Task: estimate the LC-ωPBE-D3(BJ)/SMD//B3LYP-D4 result for the aqueous cleavage of the Si-Cl bond of Si(SiH3)3-Cl (a cluster model of silicon after a halogen's etch) by water (helped by NH3) (3 further explicit waters, etchant at 1 mol/L, associative path) (remark: this method missed its lab check; no saddle was found, so a constrained structure stands in for it).
Answer: Gibbs free energy change at 25 °C from the separated reactants to transition state 1 (Si-O bond-forming step) 30.4 kJ/mol

Q: What does ωB97M-V/C-PCM//B3LYP-D4 give for neutral Si–Ge bond hydrolysis in SiH2(OH)–Ge(SiH3)3 (SiGe cluster model) in water (3 further explicit waters, in pure water, associative path) (remark: this method missed its lab check; the vibrations don't confirm a saddle)?
A: The Gibbs free energy change at 25 °C from the separated reactants to transition state 1 (Si-O bond-forming step) is 53.5 kJ/mol.

Q: What does ωB97M-V/SMD//B3LYP-D4 give for the GeH(GeH3)F-H + CH3CO3H reaction (Ge–H oxidation in water, Ge cluster model) (3 further explicit waters, etchant at 1 mol/L, multistep oxidation) (remark: this method missed its lab check; no saddle was found, so a constrained structure stands in for it)?
A: The Gibbs free energy change at 25 °C from the separated reactants to transition state 1 (Ge-O bond-forming step) is 29.6 kJ/mol.

Q: What does ωB97M-V/C-PCM//B3LYP-D4 give for the oxidative attack of Br2 on the In–P bond of the InCl2(H2O)–PH2 cluster model of InP in water (3 further explicit waters, etchant at 1 mol/L, multistep oxidation) (remark: this method missed its lab check; no saddle was found, so a constrained structure stands in for it; includes the metal's uptake of water; the metal may hold too few waters)?
A: The Gibbs energy of the first transition state relative to the separated reactants (P-Br forms and Br-Br breaks, 25 °C) is 15.2 kJ/mol.

Q: What does ωB97M-V/SMD//B3LYP-D4 give for aqueous Ge-H bond hydrolysis in GeH(GeH3)F-H (a Ge model cluster) (3 further explicit waters, in pure water, associative path) (remark: this method missed its lab check; no saddle was found, so a constrained structure stands in for it)?
A: The Gibbs free energy change at 25 °C from the separated reactants to transition state 1 (Ge-O bond-forming step) is 22.6 kJ/mol.

Q: What does DLPNO-CCSD(T)/CBS//B3LYP-D4 plus ωB97M-V/SMD solvation give for the aqueous SiF3-OSiH3 + H3PO4 reaction (Si–O cleavage, SiO2 cluster model) (3 further explicit waters, etchant at 1 mol/L, associative path) (remark: this method missed its lab check; in ωB97M-V/SMD it lies below a neighboring minimum, so is no barrier from that side)?
A: The Gibbs free energy change at 25 °C from the separated reactants to transition state 1 (Si-O bond-forming step) is 36.3 kJ/mol and the Gibbs free energy of TS3 (H transfer) relative to the separated reactants at 25 °C is 32.6 kJ/mol.

Q: What does LC-ωPBE-D3(BJ)/SMD//B3LYP-D4 give for Ge–O bond scission in Ge(OH)3-OGe(OH)3, a molecular model of GeO2, via acidic hydrolysis with H3O⁺ in water (3 further explicit waters, etchant at 1 mol/L, associative path) (remark: this method missed its lab check; in ωB97M-V/SMD it lies below a neighboring minimum, so is no barrier from that side; probably too high, as the hydronium must stay beside the bond)?
A: The Gibbs free energy change at 25 °C from the separated reactants to transition state 1 (Ge-O bond-forming step) is 40.6 kJ/mol and the ΔG‡(TS2, H transfer) measured from the separated reactants at 25 °C is 50.1 kJ/mol.

Q: What does r2SCAN-D4/SMD//B3LYP-D4 give for the aqueous cleavage of the Hf-N bond of Hf(NH2)3-NHHf(NH2)3 (a cluster model of a nitrogen-rich nitride of Hf) by HF2⁻ (3 further explicit waters, etchant at 1 mol/L, a path on which the metal first binds the new group) (remark: this method missed its lab check; in ωB97M-V/SMD it lies below a neighboring minimum, so is no barrier from that side; includes the metal's uptake of water; the metal may hold too few waters; forms with a further bridge, which can be much lower, were left out)?
A: The Gibbs free energy change at 25 °C from the separated reactants to transition state 1 (Hf-F bond-forming step) is -327.1 kJ/mol.

Q: What does PBE0-D3(BJ)/SMD//B3LYP-D4 give for the aqueous cleavage of the Ge-O bond of GeH2(SiH3)-OH (a cluster model of SiGe) by F⁻ (3 further explicit waters, etchant at 1 mol/L, associative path) (remark: this method missed its lab check; no saddle was found, so a constrained structure stands in for it)?
A: The Gibbs free energy change at 25 °C from the separated reactants to transition state 1 (Ge-F bond-forming step) is 45.8 kJ/mol and the Gibbs free energy of TS3 (Ge-O bond cleavage) relative to the separated reactants at 25 °C is 82.3 kJ/mol.

Task: estimate the LC-ωPBE-D3(BJ)/SMD//B3LYP-D4 result for the reaction in which aqueous H2O2 retains its O–O bond while splitting the Zr–N bond of a Zr(OH)3-NHZr(OH)3 cluster mimicking an oxidized zirconium nitride surface (3 further explicit waters, etchant at 1 mol/L, a path on which the metal first binds the new group) (remark: this method missed its lab check; no saddle was found, so a constrained structure stands in for it; includes the metal's uptake of water; the metal may hold too few waters; forms with a further bridge, which can be much lower, were left out).
Answer: Gibbs free energy change at 25 °C from the separated reactants to transition state 1 (Zr-O bond-forming step) -107.4 kJ/mol and G(TS4) − G(separated reactants) for Zr-N cleavage at 25 °C -99.8 kJ/mol

Task: estimate the ωB97M-V/C-PCM//B3LYP-D4 result for Si–H bond oxidation in SiF3-H by aqueous H2O2 (3 further explicit waters, etchant at 1 mol/L, multistep oxidation) (remark: this method missed its lab check; no saddle was found, so a constrained structure stands in for it; in ωB97M-V/SMD it lies below a neighboring minimum, so is no barrier from that side).
Answer: free energy of TS1 (Si–O formation with H transfer) relative to the isolated reactants at 25 °C 24.1 kJ/mol

Q: What does PBE0-D3(BJ)/SMD//B3LYP-D4 give for the aqueous Ga(OH)2(H2O)-NHGa(OH)2(H2O) + H2SO4 reaction (Ga–N cleavage, GaN cluster model) (3 further explicit waters, etchant at 1 mol/L, its parts already together, a path on which the metal first binds the new group) (remark: this method missed its lab check; the vibrations don't confirm a saddle; includes the metal's uptake of water; the metal may hold too few waters; forms with a further bridge, which can be much lower, were left out)?
A: The free energy of TS1 (Ga–O formation with H transfer) relative to the isolated reactants at 25 °C is -36.6 kJ/mol.

Task: estimate the ωB97M-V/C-PCM//B3LYP-D4 result for HF-assisted water attack on SiH2(SiH3)–Cl (molecular model of halogen-etched silicon) with Si–Cl bond rupture in aqueous solution (3 further explicit waters, etchant at 1 mol/L, associative path) (remark: this method missed its lab check; no saddle was found, so a constrained structure stands in for it).
Answer: Gibbs free energy change at 25 °C from the separated reactants to transition state 1 (Si-O bond-forming step) 40.0 kJ/mol

Q: What does ωB97M-V/SMD//B3LYP-D4 give for the breaking of the B-O bond of [BF2(OH)-OH]⁻ with HF as the aqueous etchant (3 further explicit waters, etchant at 1 mol/L, dissociative path) (remark: this method missed its lab check; no saddle was found, so a constrained structure stands in for it)?
A: The Gibbs energy of the first transition state relative to the separated reactants (B-O breaks, 25 °C) is 54.3 kJ/mol and the ΔG_TS2 relative to the free reactants (B-F bond forming, T = 25 °C) is 62.0 kJ/mol.

Task: estimate the r2SCAN-D4/SMD//B3LYP-D4 result for the breaking of the Si-N bond by F⁻(aq) in silicon nitride modeled as the cluster SiF3-NH2 (3 further explicit waters, etchant at 1 mol/L, associative path) (remark: this method missed its lab check; no saddle was found, so a constrained structure stands in for it; in ωB97M-V/SMD it lies below a neighboring minimum, so is no barrier from that side).
Answer: Gibbs free energy change at 25 °C from the separated reactants to transition state 1 (Si-F bond-forming step) 23.9 kJ/mol

Task: estimate the DLPNO-CCSD(T)/CBS//B3LYP-D4 plus ωB97M-V/SMD solvation result for the hydrolysis of the Si–C bond in Si(OH)F2-CH2SiH3 (a cluster model of SiC or SiCO) by water in aqueous solution (3 further explicit waters, in pure water, associative path) (remark: this method missed its lab check; in ωB97M-V/SMD it lies below a neighboring minimum, so is no barrier from that side).
Answer: Gibbs free energy change at 25 °C from the separated reactants to transition state 1 (Si-O bond-forming step) 36.6 kJ/mol